DFT results

scalar-relativistic r2SCAN gives an isolated pair of neutral Na and Nb atoms (lowest electronic state found) a highest occupied molecular orbital energy at a separation of 0.5 Å of -3.39 eV, a highest occupied molecular orbital energy at a separation of 0.6 Å of -4.18 eV, a highest occupied molecular orbital energy at a separation of 0.7 Å of -4.37 eV, a highest occupied molecular orbital energy at a separation of 0.8 Å of -4.48 eV, a highest occupied molecular orbital energy at a separation of 0.9 Å of -4.60 eV and a highest occupied molecular orbital energy at a separation of 1 Å of -3.94 eV. scalar-relativistic r2SCAN predicts that an isolated pair of neutral Nb and In atoms (lowest electronic state found) has a highest occupied molecular orbital energy at a separation of 2.4 Å of -3.68 eV. scalar-relativistic r2SCAN gives a neutral As atom interacting with a neutral Pd atom in vacuum (lowest-lying electronic state obtained) a highest occupied molecular orbital energy at a separation of 1.3 Å of -4.97 eV, a highest occupied molecular orbital energy at a separation of 1.4 Å of -4.89 eV, a highest occupied molecular orbital energy at a separation of 1.5 Å of -4.85 eV, a highest occupied molecular orbital energy at a separation of 1.6 Å of -4.77 eV, a highest occupied molecular orbital energy at a separation of 1.8 Å of -4.86 eV and a highest occupied molecular orbital energy at a separation of 2 Å of -4.96 eV. scalar-relativistic r2SCAN gives a neutral Na atom interacting with a neutral As atom in vacuum (lowest-lying electronic state obtained) a highest occupied molecular orbital energy at a separation of 1.8 Å of -3.86 eV, a highest occupied molecular orbital energy at a separation of 2 Å of -3.60 eV, a highest occupied molecular orbital energy at a separation of 2.2 Å of -3.86 eV and a highest occupied molecular orbital energy at a separation of 2.4 Å of -3.87 eV. scalar-relativistic r2SCAN gives a neutral Ta atom interacting with a neutral Au atom in vacuum (lowest-lying electronic state obtained) a highest occupied molecular orbital energy at a separation of 0.45 Å of -3.74 eV, a highest occupied molecular orbital energy at a separation of 0.5 Å of -3.50 eV, a highest occupied molecular orbital energy at a separation of 0.6 Å of -3.75 eV, a highest occupied molecular orbital energy at a separation of 0.7 Å of -4.03 eV, a highest occupied molecular orbital energy at a separation of 0.8 Å of -4.61 eV and a highest occupied molecular orbital energy at a separation of 0.9 Å of -4.60 eV. scalar-relativistic r2SCAN predicts that a neutral Cr atom interacting with a neutral Tl atom in vacuum (lowest-lying electronic state obtained) has a highest occupied molecular orbital energy at a separation of 2.2 Å of -3.23 eV, a highest occupied molecular orbital energy at a separation of 2.4 Å of -3.48 eV and a highest occupied molecular orbital energy at a separation of 2.6 Å of -3.49 eV. scalar-relativistic r2SCAN gives a neutral H atom interacting with a neutral Cl atom in vacuum (lowest-lying electronic state obtained) a highest occupied molecular orbital energy at a separation of 0.6 Å of -8.91 eV, a highest occupied molecular orbital energy at a separation of 0.7 Å of -8.81 eV, a highest occupied molecular orbital energy at a separation of 0.8 Å of -8.73 eV, a highest occupied molecular orbital energy at a separation of 0.9 Å of -8.65 eV, a highest occupied molecular orbital energy at a separation of 1 Å of -8.58 eV and a highest occupied molecular orbital energy at a separation of 1.1 Å of -8.50 eV. scalar-relativistic r2SCAN predicts that an isolated pair of neutral He and Ga atoms (lowest electronic state found) has a highest occupied molecular orbital energy at a separation of 2.2 Å of -3.15 eV, a highest occupied molecular orbital energy at a separation of 2.4 Å of -3.16 eV, a highest occupied molecular orbital energy at a separation of 2.6 Å of -3.16 eV and a highest occupied molecular orbital energy at a separation of 2.8 Å of -3.17 eV.